First-principles data

| compound | space group | functional | volume [Å³ per atom] |
|---|---|---|---|
| PtZn2In | P63/mmc | r2SCAN | 17 |
| Nb6Cr5Mn | Immm | r2SCAN | 15 |
| Sc8RhGa2 | C2/m | r2SCAN | 21 |
| Hf2ZrSi | Cmcm | r2SCAN | 20 |
| Ag3Au3Al2 | P-62m | r2SCAN | 17 |
| CaPt5 | P6/mmm | r2SCAN | 18 |
| Tb4IrIn | F-43m | r2SCAN | 27 |
| YNi5As2 | Immm | r2SCAN | 14 |
| Cu2HfAl | P63/mmc | r2SCAN | 15 |
| FrRbCu2Po2 | Cm | r²SCAN+rVV10 | 36 |
| ScCoGa3 | Pm-3m | r2SCAN | 15 |
| Ba8RhIn2 | C2/m | r2SCAN | 51 |
| V3Sb(PO4)6 | P1 | r2SCAN | 13 |
| Ag5Ga2 | C2/c | r2SCAN | 17 |
| Hf2Ni2Zn3 | C2/m | r2SCAN | 15 |
| Cs2SnSe2S | C2/m | r²SCAN+rVV10 | 38 |
| Ag2As2O7 | Fd-3m | r2SCAN | 10 |
| La2Ag2Al | C2/m | r2SCAN | 26 |
| C20H12Cl2N2 | P-1 | r²SCAN+rVV10 | 11 |
| Ba2SrUO6 | R-3 | r2SCAN | 17 |
| BaMg2Ag2Ga2 | R-3m | r2SCAN | 23 |
| HfTe | Pnma | r2SCAN | 24 |
| MnIrPtGa | I-4m2 | r2SCAN | 14 |
| K8P2Po | Immm | r²SCAN+rVV10 | 35 |